[DFT (r2SCAN)] charge-compensated In-doped tetragonal HfO2 (P42/nmc) with In on 6.25% of cation sites and vacancies on 1.56% of O sites, epitaxially strained to the (111) plane of the polar phase at -2% biaxial strain, in its own lowest-energy orientation, single Hf30In2O63 SQS (remark: the same calculation in r2SCAN+rVV10 missed its lab check; the tetragonal cell is distorted, and is tetragonal only on average): mean static dielectric constant at fixed strain = 22.2, static relative permittivity perpendicular to the film plane, strain held fixed, 4-fold axis inclined about 55° to the normal = 17.3, ε_min^S (static, smallest principal value) = 15.9, intermediate principal value of the clamped static dielectric tensor = 19.5, highest principal static k value at fixed strain = 31.1
[r2SCAN+rVV10] tetragonal (P42/nmc) ZrO2, clamped to the polar phase's (011) plane at -1% biaxial strain, in its own lowest orientation (remark: this method missed its lab check): mean static dielectric constant at fixed strain = 52.0, zero-frequency out-of-plane permittivity, strain-clamped, with in-plane fourfold axis = 89.4, ε_min^S (static, smallest principal value) = 18.1, intermediate principal value of the clamped static dielectric tensor = 48.4, highest principal static k value at fixed strain = 89.4
[DFT (LDA)] B1 MgO with 4 substitutional Be on the Mg sublattice per 16-formula-unit supercell, one quasi-random cell, (001) film at -1% biaxial strain, space group P1, pseudocubic axes a ≤ b, single domain at 0 K and fixed strain (remark: the same calculation in r2SCAN+rVV10 missed its lab check; r2SCAN+rVV10 misses the rise in permittivity seen in real (Be,Mg)O films): avg. static dielectric constant κ = 9.90, through-thickness static relative permittivity = 10.8, static dielectric constant along a = 9.07, b-axis static dielectric constant = 9.81, static dielectric tensor component ε_cc = 10.8
[DFT-PBEsol] ZrO2:(Ga,Ta) in the polar Pca2₁ phase, on 6.25% and 6.25% of cation sites respectively, zero external stress, random alloy modelled by one Zr28Ga2Ta2O64 SQS: mean static dielectric constant at fixed strain = 27.3, static k value along the long a-axis at fixed strain = 22.3, ε_22(0), electronic plus ionic, at fixed strain = 30.1, ε_c at fixed strain (static, polar axis) = 29.5
[DFT (r2SCAN)] charge-compensated Mn-doped tetragonal HfO2 (P42/nmc) with Mn on 9.38% of cation sites and vacancies on 4.69% of O sites, zero external stress, random alloy modelled by one Hf29Mn3O61 SQS (remark: the same calculation in r2SCAN+rVV10 missed its lab check; the tetragonal cell is distorted, and is tetragonal only on average): mean static dielectric constant at fixed strain = 25.6, ε_min^S (static, smallest principal value) = 24.0, intermediate principal value of the clamped static dielectric tensor = 25.8, highest principal static k value at fixed strain = 27.2
[DFT (r2SCAN)] lanthanum-doped Hf0.5Zr0.5O2, monoclinic P21/c polymorph, 12.5% cation-site substitution, 3.12% of O sites vacant as compensation, epitaxially strained to the (111) plane of the polar phase at +2% biaxial strain, in its own lowest-energy orientation, single Hf14Zr14La4O62 SQS (remark: not checked against measurements): mean static dielectric constant at fixed strain = 21.7, out-of-plane static permittivity at fixed strain, long axis about 55° and twofold axis about 55° from the film normal, with the normal inside the obtuse monoclinic angle = 21.7, ⟨ε_∞⟩ = 4.73, ε_min^S (static, smallest principal value) = 18.9, intermediate principal value of the clamped static dielectric tensor = 22.1, highest principal static k value at fixed strain = 24.0
[DFT (LDA)] Ba-substituted perovskite SrTiO3 (4 Ba on Sr sites per 8 formula units), one quasi-random cell, (001) film at -1% biaxial strain, space group P42mc, pseudocubic axes a ≤ b, single domain at 0 K and fixed strain (remark: the same calculation in r2SCAN+rVV10 missed its lab check; for one orientation of the dopants; the cell is polar, so this may be a frozen ferroelectric's response; omits the quantum motion that keeps real SrTiO3 non-polar): avg. static dielectric constant κ = 149, through-thickness static relative permittivity = 55.5, static dielectric constant along a = 196, b-axis static dielectric constant = 196, static dielectric tensor component ε_cc = 55.5
[DFT-PBEsol] charge-compensated Mg-doped tetragonal Hf0.5Zr0.5O2 (P42/nmc) with Mg on 3.12% of cation sites and vacancies on 1.56% of O sites, epitaxially strained to the (001) plane of the polar phase at 0% biaxial strain, in its own lowest-energy orientation, single Zr16Hf15MgO63 SQS (remark: the same calculation in r2SCAN+rVV10 missed its lab check; the cell is held, and may deform if free; linear only in small fields): mean static dielectric constant at fixed strain = 69.8, zero-frequency out-of-plane permittivity, strain-clamped, with in-plane fourfold axis = 99.3, ε_min^S (static, smallest principal value) = 19.9, intermediate principal value of the clamped static dielectric tensor = 79.5, highest principal static k value at fixed strain = 109.9